Computed values

Cu2Ta4O11 (copper tantalum oxide) [C2/c, no. 15], v_{O} (q = 0), O-rich
functional: r2SCAN meta-GGA
defect formation energy: 4.85 eV